Simulation summary

Ir(001) on HfO2(110) (polar orthorhombic hafnia structure) by r2SCAN+rVV10 -> spacing 2.07 Å